DFT results

formula & symmetry & system & theory & surface energy [J/m²] \\
\hline
Hf2GaGe & Pmma & (110) surface & r2SCAN & 1.49 \\
Sc$_2$O$_3$ (scandium oxide) & #167 & (0001) facet & r2SCAN & 1.72 \\